First-principles data

Task: estimate the r2SCAN+rVV10 with HSE06 band edges result for FeSi(100) [P213] contacted by Yb3Si5(10-10) [P-62m] (remark: this method failed a lab check: a barrier's change between two metals on one substrate).
Answer: barrier height ΦBn 0.788 eV and barrier height ΦBp 0.667 eV

Q: What does r2SCAN+rVV10 with HSE06 band edges give for Pm-3m LiTl(100) on I4/mcm Ba3SiO5(001) (remark: this method failed a lab check: a barrier's change between two metals on one substrate)?
A: The barrier height ΦBn is 2.17 eV and the barrier height ΦBp is 2.77 eV.

Task: estimate the r2SCAN+rVV10 with HSE06 band edges result for K3Bi(0001) [P63/mmc] contacted by TaC(100) [Fm-3m] (remark: this method failed a lab check: a barrier's change between two metals on one substrate).
Answer: barrier height ΦBn -0.120 eV

Task: estimate the r2SCAN with HSE06 band edges result for Pd on InGaAs2(110) (remark: this method failed a lab check: a barrier's change between two contacts on one III–V crystal; this method failed a lab check: a barrier's change between two nitrides or other such compounds on Si or Ge).
Answer: barrier height ΦBn 0.0513 eV and barrier height ΦBp 0.468 eV

Q: What does r2SCAN with HSE06 band edges give for V3Si on Si(111), with segregated Ge (remark: this method failed a lab check: a barrier's change on adding atoms)?
A: The barrier height ΦBn is 0.449 eV and the barrier height ΦBp is 0.670 eV.

Q: What does r2SCAN+rVV10 with HSE06 band edges give for Pm-3m YMg(100) on Fm-3m BaO(100), fit 2 (remark: this method failed a lab check: a barrier's change between two metals on one substrate)?
A: The barrier height ΦBn is -0.0270 eV and the barrier height ΦBp is 3.25 eV.

Q: What does r2SCAN+rVV10 with HSE06 band edges give for the 1T-TaS2–1L PdS2 interface (remark: this method failed a lab check: a barrier's change between two contacts, against spectra)?
A: The barrier height ΦBn is 1.16 eV and the barrier height ΦBp is 1.08 eV.

Q: What does r2SCAN+rVV10 with HSE06 band edges give for SrCO3(001) [Pnma] contacted by W(110) [Im-3m] (remark: this method failed a lab check: a barrier's change between two metals on one substrate)?
A: The barrier height ΦBn is 2.50 eV and the barrier height ΦBp is 3.90 eV.

Q: What does r2SCAN+rVV10 with HSE06 band edges give for LaAlO3(0001) [R-3c] contacted by Cu3Ge(100) [Pmmn] (remark: this method failed a lab check: a barrier's change between two metals on one substrate)?
A: The barrier height ΦBn is 1.62 eV and the barrier height ΦBp is 3.62 eV.

Q: What does r2SCAN+rVV10 with HSE06 band edges give for P21/c MoO2(10-1) on R-3m KErS2(10-14) (remark: this method failed a lab check: a barrier's change between two metals on one substrate; 4f levels left out)?
A: The barrier height ΦBn is 2.23 eV and the barrier height ΦBp is 0.969 eV.

Q: What does r2SCAN+rVV10 with HSE06 band edges give for a film of Ni(001) on lithium niobate-structured LiNbO3(11−20)?
A: The barrier height ΦBn is 1.27 eV.

Q: What does r2SCAN+rVV10 with HSE06 band edges give for InN(0001)A [P63mc] contacted by Nb4N5(100) [I4/m] (remark: this method failed a lab check: a barrier's change between two metals on one substrate)?
A: The barrier height ΦBn is -0.785 eV and the barrier height ΦBp is 1.47 eV.

Task: estimate the r2SCAN+rVV10 with HSE06 band edges result for Fm-3m Cu(111) on Pnma SnSe(100) (remark: this method failed a lab check: a barrier's change between two metals on one substrate).
Answer: barrier height ΦBn 0.270 eV and barrier height ΦBp 0.713 eV

Q: What does r2SCAN+rVV10 with HSE06 band edges give for R-3m PtTe(0001) on I4/mcm SrS2(112) (remark: this method failed a lab check: a barrier's change between two metals on one substrate)?
A: The barrier height ΦBn is 2.05 eV and the barrier height ΦBp is 0.327 eV.

Task: estimate the r2SCAN+rVV10 with HSE06 band edges result for MgSe(100) [Fm-3m] contacted by WN(10-10) [P-6m2] (remark: this method failed a lab check: a barrier's change between two metals on one substrate).
Answer: barrier height ΦBn 2.07 eV and barrier height ΦBp 0.464 eV

Task: estimate the r2SCAN+rVV10 with HSE06 band edges result for P-62m TaN(10-11) on P-1 HfZrO4(001) [baddeleyite (001)] (remark: this method failed a lab check: a barrier's change between two metals on one substrate).
Answer: barrier height ΦBn 1.03 eV and barrier height ΦBp 4.33 eV